Computed values

Ti at the (10-13)[1-210] symmetric tilt grain boundary in hcp Ru, one solute atom per 0.67 nm² by PBEsol (remark: the same calculation in r2SCAN missed its lab check) => segregation energy from a substitutional site in bulk Ru (negative if bound) (most stable site) -0.44 eV